Calculated properties

Task: estimate the rev-vdW-DF2 result for triclinic PdPt₂S₄SeTe (P1, #1) (remark: doubtful: it includes the strain energy of another functional's geometry).
Answer: E_f -0.38 eV per atom

Task: estimate the HSE06 result for trigonal As₂B₂GaN (P3m1, #156) (remark: doubtful: it includes the strain energy of another functional's geometry).
Answer: E_f -0.26 eV per atom

Task: estimate the r²SCAN result for orthorhombic Cu₃Hf₃Mo₂Ti₃W (Imm2, #44).
Answer: E_f -0.05 eV per atom

Task: estimate the RPA@r2SCAN result for cubic ReTa (Pm-3m, #221).
Answer: E_f -0.48 eV per atom

Task: estimate the r²SCAN result for orthorhombic As₂KMg₃PZn (Pmm2, #25).
Answer: E_f -0.70 eV per atom

Task: estimate the BLYP result for monoclinic CN₂Ti₂V (Cm, #8) (remark: doubtful: it includes the strain energy of another functional's geometry).
Answer: E_f -1.04 eV per atom

Task: estimate the optB88-vdW result for tetragonal CuHf₂Pd (P4/mmm, #123) (remark: doubtful: it includes the strain energy of another functional's geometry).
Answer: E_f -0.38 eV per atom

Task: estimate the vdW-DF-C09 result for Mg2NiPd (Fm-3m).
Answer: E_f -0.39 eV per atom